## Sc-Zr compound Sc₄Zr (space group I4/m)
HISS results
density of states within about 0.2 eV of the Fermi level: 0.841 states/eV per atom